compound & symmetry & case & theory & remark & result \\
\hline
trigonal Se2 Te4 W3 & P3m1 & As(Se) (site 2 of 2), 1 in 8 & DFT-HSE06 & doubtful & calculated largest energy gap near the Fermi level 0.540 eV; total spin magnetic moment of the cell 0.001 Bohr magnetons; maximum spin magnetic moment on a single atom 0.001 Bohr magnetons \\
trigonal Ag2 In3 La3 Rh1 & P31m & - & DFT-PBEsol & - & N(E) within ~0.4 eV of E_F 0.872 states/eV per atom \\